Computed values

Crystal  System  Theory  Remark  Result
low-density amorphous InGaZnO4 (5.53 g/cm³)  O atom (bonded to 2 In and 1 Zn; 3.03 Å from the defect) at interstitial H (charge -1; as a hydroxyl; nearest metals Ga at 2.4 Å, Zn at 2.5 Å, In at 3.1 Å, Ga at 3.4 Å and Zn at 3.6 Å)  r²SCAN  not checked against measurements; a learned potential made the glass; metals trap two of the electrons, and in HSE06 such forms are almost never as stable as charge +1; includes a lasting rearrangement of the glass; without the cell's charged background, about 0.2 eV higher per unit of positive charge; with the core hole its sign may differ  ΔEB(O 1s, initial state) with respect to the pristine-film O average -0.34 eV; initial-state O 1s core-level shift (CLS) from the same atom's binding energy in the pristine structure 0.40 eV
a 2-atom Mo cluster on Ir(111)  lowest form found, unreacted with the surface  r2SCAN+rVV10  this method missed its lab check  cluster binding energy per atom vs. separated adatoms on the surface (positive = bound) -0.07 eV; energy to remove one atom from the cluster as an isolated adatom -0.13 eV; per-atom energy with the bulk metal as zero 1.22 eV; E_bind per atom, free-atom reference (positive = stable) 4.77 eV
neutral Rb atom interacting with a neutral Mo atom in vacuum  lowest-energy state found, classical scattering from the repulsive branch, as a function of c.m. collision energy  scalar-relativistic MP2  not checked against measurements; less sure, as one determinant describes the pair poorly  transport cross section at 100 eV 4.88 Å²; transport cross section at 300 eV 3.07 Å²; transport cross section at 1000 eV 1.65 Å²; transport cross section at 3000 eV 0.854 Å²
1,3-butadiene adsorbed on bare Cu(111)  associative (non-dissociative) adsorption at 1.14 nm⁻²  vdW-DF2  the same calculation in r2SCAN+rVV10 missed its lab check  adsorption energy, negative when adsorption is favourable -0.38 eV